r²SCAN run on ScV2MoC3H (10-2) (C2/m) finished: surface formation energy = 1.66 J m⁻²
r²SCAN run on Cr3Al2Ge4 (I4/mmm) finished: V/N = 16.6 Å³ per atom
r²SCAN run on thorium dodecaboride (210) (Fm-3m) finished: surface formation energy = 2.89 J m⁻²
r²SCAN run on BaY2Au2ZnSb4 (I-42d) finished: ΔHf = -0.82 eV atom⁻¹
r²SCAN run on Li6BeO4 (P42/nmc) finished: density = 2.23 g/cm^3, decomposition energy ΔEd (compound minus competing phases) = 24 meV/atom, cohesive energy per atom = 4.38 eV atom⁻¹
r²SCAN run on CaZrN2 (R-3m) finished: net magnetic moment μ = 0.00 Bohr magnetons per atom
r2SCAN+rVV10 run on thionyl difluoride (001) (P21) finished: surface formation energy = 0.12 J m⁻²
r²SCAN run on β-lithium beryllium silicate finished: shear modulus = 79 GPa, elastic modulus (E) = 193 GPa
r²SCAN run on Ca2InGa2Si3O12F (P21/m) finished: electron density-of-states effective mass = 0.45 m0, valence-band DOS effective mass = 4.31 m0, minimum energy separation to the next conduction band for states near the CBM = 1.47 eV, electron effective mass in the lightest direction = 0.42 m0, effective electron mass mn* in the direction of largest mass = 0.52 m0, absolute CBM offset between spin channels = 0.00 eV
r2SCAN+rVV10 run on Li3TaMo2Os2Ir4 (P-3m1) finished: incompressibility = 260 GPa
r2SCAN+U run on Ti2O3 (Pbcn) finished: maximum local magnetic moment = 0.68 Bohr magnetons, magnetic polarization J = 0.00 T, ferromagnetic stabilization energy relative to the lowest competing magnetic order = -16.8 meV per magnetic atom
r2SCAN+rVV10 run on La3Th2As5 (I4/mmm) finished: density = 7.38 g/cm^3, decomposition energy ΔEd (compound minus competing phases) = 12 meV/atom, cohesive energy per atom = 5.81 eV atom⁻¹, density of states at the Fermi level = 0.35 per eV per atom